First-principles data

1. GaAl<sub>7</sub>N<sub>8</sub> in #8, Zr at the Ga position, atomically ordered alloy, each species in equilibrium with its pure elemental phase: r2SCAN with HSE06 band edges (remark: not checked against measurements) formation energy with the Fermi level at midgap -1.12 eV, favored charge state for the Fermi level at the gap center 1 e
2. aqueous cleavage of the Si-O bond of Si(OH)2-O in the ring Si(OH)2O(Si(OH)2O)3 (a cluster model of SiO2) by HF2⁻, 3 additional explicit water molecules, 1 M etchant, associative mechanism: ωB97M-V/C-PCM//B3LYP-D4 (remark: this method missed its lab check; in ωB97M-V/SMD it lies below a neighboring minimum, so is no barrier from that side) ΔG(separated reactants → H-transfer TS3) at 25 °C 15.2 kJ mol⁻¹, relative Gibbs energy of TS4 (Si-O bond breaking, 25 °C, separated reactants set to zero) 13.3 kJ mol⁻¹
3. NH<sub>3</sub>-assisted hydrolysis of the Si–N bond in the silicon nitride cluster model Si(OH)<sub>3</sub>-NHSiH<sub>3</sub> in aqueous solution, 3 additional explicit water molecules, 1 M etchant, associative mechanism: PBE0-D3(BJ)/SMD//B3LYP-D4 (remark: this method missed its lab check) free energy of the pre-reaction complex with respect to the isolated reactants at 25 °C 16.2 kJ mol⁻¹, relative Gibbs energy of TS1 (Si-O formation, 25 °C, separated reactants taken as zero) 60.3 kJ mol⁻¹, relative free energy ΔG of the adduct IM1 at 25 °C (separated reactants taken as zero) 54.4 kJ mol⁻¹, relative free energy at 25 °C of the adduct formed as the second intermediate, with the sum of the isolated reactants set to zero 42.1 kJ mol⁻¹, ΔG(separated reactants → H-transfer TS3) at 25 °C 53.7 kJ mol⁻¹, Int3 adduct free energy vs. free reactants (25 °C) 32.9 kJ mol⁻¹
4. N-site-doped GaN (P63mc, [S]/([S]+[N]) = 6.25%, N_S = 2.7×10²¹ cm⁻³), periodic charge-neutral doping, pristine r2SCAN lattice constants, SOC not included: r²SCAN (remark: not checked against measurements; its carriers are neither clearly free nor bound) dopant-induced VB edge shift (host-core reference) -0.034 eV, remaining spectral weight at the top of the valence band 94 %, percentage contribution of sulfur to the valence band maximum (VBM) 8.3 %
5. α-cristobalite SiO<sub>2</sub>(101) with 4.9 Q³ silanols/nm², O atom (in Cl2HOZr; bonded to H and Zr; donating an H bond to O) of the adsorbed product of the step O-ZrCl3* + H2O → O-ZrCl2(OH)* + HCl (earlier: ZrCl4 binds at O-H and loses Cl as HCl), 0.61 nm⁻² coverage: PBEsol ΔSCF on r2SCAN+rVV10 geometries (remark: not checked against measurements; the product may have lower forms) shift in O 1s core ionisation energy relative to oxygen attached to 2 H in H<sub>2</sub>O gas -2.96 eV
6. HZO (HfZrO<sub>4</sub>) in #7, O vacancy defect neighboring an interstitial H atom, polar orthorhombic phase, Hf and Zr in alternate (001) planes, charge -2, at a 3-fold site of O, C1 symmetry, local vibrational mode: the 2nd highest of 2: r²SCAN ω<sub>harm</sub> 1163 1/cm, wavenumber ν̃ in the harmonic approximation for ²H on the defect's H site 831 1/cm
7. substitutional N on one Si site 3.1 Å below the Si-terminated PtSi(011) surface, c > a > b cell setting, N does not stay on the site when relaxed: rev-vdW-DF2 (remark: this method missed its lab check on pure metals; a host atom moved far off its site; metastable, as the impurity lies lower away from the site) energy change on replacing one silicon atom with nitrogen drawn from gaseous NH<sub>3</sub> less 3/2 H<sub>2</sub>, the removed atom going to solid silicon 3.43 eV
8. 4H-silicon carbide, Si self-interstitial, lowest-energy configuration for each charge state: HSE (remark: not checked against measurements) (2+/0) level relative to the valence band maximum 2.33 eV, pressure coefficient of the (+2/0) transition level relative to the valence band maximum 11 meV/GPa, pressure derivative of the (+2/0) level depth below the conduction-band minimum -9 meV/GPa
9. the reaction TiF4* + AlCl3* → AlCl3F* + TiF3* on Al-terminated Al3Ti(110): r2SCAN+rVV10//rev-vdW-DF2 (remark: the same calculation in rev-vdW-DF2 missed its lab check) energy barrier measured from the isolated adsorbed reactants 1.03 eV
10. titanium monosilicide (TiSi) in #62, interstitial F atom, at 1 bar F<sub>2</sub>, assuming no compound formation: r2SCAN+rVV10 on rescaled r2SCAN geometries (remark: not checked against measurements; beyond the dilute limit, so only a formal value) log10 of the fluorine solubility (atoms per host atom) at 100 °C 3.7, log10 of the fluorine solubility (atoms per host atom) at 400 °C -0.1, log10 of the fluorine solubility (atoms per host atom) at 800 °C -1.7
11. hydroxylated w-ZnO(0001) with a bridging OH coverage of 5.6 nm⁻², surface Zn atom (bonded to 5 O; 1.2 Å below the adsorbate-free surface's top heavy atom; one of 2 alike) beside reacted EtSH (split into C2H5S (on Zn) and H (on O)), 0.92 nm⁻² coverage: r2SCAN ΔSCF on r2SCAN+rVV10 geometries (remark: its lab check passed, but had no case like this; the slab has an unscreened polarization field; the slab's own field lowers the top's lines by roughly 0.2 eV against the substrate's; other products may be lower) Zn 2p3/2 binding energy shift relative to the substrate peak 0.19 eV, initial-state contribution to the Zn 2p3/2 core-level shift relative to the substrate peak -0.17 eV
12. LiCaGe<sub>2</sub> in #62, r²SCAN geometry, b < a < c setting: LAK + Boltzmann transport with a constant relaxation time (remark: the same calculation in r2SCAN missed its lab check on Hall coefficients for a constant mean free path; so anisotropic that a polycrystal's value can lie far from the mean) ordinary R<sub>H</sub> (B ∥ a, B → 0, 295 K) 5.05 ×10⁻¹⁰ m³/C, weak-field ordinary Hall coefficient at 295 K with the magnetic field along the b axis 15.9 ×10⁻¹⁰ m³/C, low-field ordinary R<sub>H</sub> (295 K, H ∥ c) 5.53 ×10⁻¹⁰ m³/C, directional mean of the ordinary Hall coefficient for ω<sub>cτ</sub> ≪ 1 at 295 K (R<sub>H</sub> < 0 for electrons) 8.82 ×10⁻¹⁰ m³/C
13. CCHCHCHCCHCHC* dissociation into CCHCHCHC* and CHCHC* on I-precovered Rh(111) (3.0 I/nm²), slab area 1.01 × 10⁻¹⁴ cm² per cell: RPBE//rev-vdW-DF2 reaction barrier measured from the adsorbed reactant 0.96 eV, reverse reaction barrier with respect to separately adsorbed products 1.68 eV, transition-state destabilization relative to the clean surface, both energies referenced to the gas (positive = less stable) 0.87 eV
14. bimolecular surface reaction of Al(CH<sub>3</sub>)<sub>2</sub> and MoO<sub>2</sub>F<sub>2</sub> adsorbates to Al(CH<sub>3</sub>)<sub>2</sub>F and MoO<sub>2</sub>F adsorbates on the (110) face of molybdenum: r2SCAN+rVV10//rev-vdW-DF2 (remark: the same calculation in rev-vdW-DF2 missed its lab check; only an estimate, as no saddle converged) energy barrier measured from the isolated adsorbed reactants 0.36 eV
15. iPrOH adsorbed on bare monoclinic HfO2(-111), non-dissociative adsorption, θ = 0.76 nm⁻²: ωB97M-V//r2SCAN+rVV10 adsorbate binding energy E<sub>b</sub> (more negative = stronger binding) -1.68 eV
16. wurtzite aluminum nitride in #186, interstitial H atom neighboring the N self-interstitial, charge 0, C1 symmetry, local vibrational mode: the highest of 4, mainly a stretch of N-H: PBEsol at r2SCAN's lattice ω<sub>harm</sub> 3116 1/cm
17. gas-phase reaction Sr(NMe2)2 → SrH(NMe2) + MeN=CH2: r2SCAN-D4//PBE0-D3(BJ) (remark: not checked against measurements; the saddle lies below the separated products) ΔH^‡(298 K), single step 93.1 kJ mol⁻¹
18. Cu(110) surface carrying 5.6 adsorbed sulfur atoms per nm², with no termination before adsorption, removal of one surface atom as Cu(g), periodic surface cell, 0.72 nm² in area: r2SCAN+rVV10 (remark: not checked against measurements; an upper bound) ΔE<sub>removal</sub> at the most favorable site found, with any ligands drawn from the surface 4.33 eV
19. Al(C<sub>2</sub>H<sub>5</sub>)<sub>3</sub>_ad → Al(C<sub>2</sub>H<sub>5</sub>)<sub>2</sub>_ad + C<sub>2</sub>H<sub>5</sub>_ad on O-precovered RuAl(100) (Al-term., 15.8 O_ad/nm²), slab area 1.07 × 10⁻¹⁴ cm² per cell: rev-vdW-DF2 (remark: this method missed its lab check on clean surfaces' barriers; the surface itself rearranges; may include a further rebuilding of the surface) TS energy vs. gas-phase reactant -1.85 eV
20. one additional C atom incorporated in an amorphous Ta<sub>36</sub>Si<sub>14</sub>N<sub>50</sub> matrix, in one cell, at the highest saddle of the easiest endless path, with nearby atoms Si 1.84, Ta 2.03, Ta 2.11, Ta 2.37 Å away: r²SCAN (remark: a learned potential made the glass) Bader charge on C -1.96 e, estimated partial volume per C atom 7.3 Å³, maximum atomic displacement in the host (occurring for N) 0.83 Å
21. Al(CH<sub>3</sub>)<sub>3</sub> on the Al/Sc-terminated (111) surface of Al<sub>3</sub>Sc at an initial Cl coverage of 8.6 atoms nm⁻², slab area 1.16 × 10⁻¹⁴ cm² per cell: RPBE//rev-vdW-DF2 (remark: the same calculation in rev-vdW-DF2 missed its lab check on clean surfaces) adsorption energy ΔE<sub>ads</sub> (exothermic negative) 0.47 eV
22. W(CO)<sub>4</sub>* on W(110): r2SCAN+rVV10//rev-vdW-DF2 (remark: the same calculation in rev-vdW-DF2 missed its lab check) formation energy relative to W(s), CH<sub>4</sub>(g), H<sub>2</sub>O(g) and H<sub>2</sub>(g) 4.44 eV
23. gas-phase dissociation n-C5H12⁺ → CH3CH2CH2CH2CH2⁺ (rearranged) + H, parent molecule: pentane: ωB97M-V//ωB97X-D3(BJ) (remark: not checked against measurements) 0 K dissociation energy 1.11 eV
24. isolated F⁰–Sr⁰ atom pair, vs. E<sub>cm</sub>, classical scattering on the repulsive part of V(r), lowest state found: scalar-relativistic PBE0 (remark: not checked against measurements) diffusion cross section at 100 eV 2.76 Å², diffusion cross section at 300 eV 1.67 Å², diffusion cross section at 1000 eV 0.825 Å², diffusion cross section at 3000 eV 0.369 Å²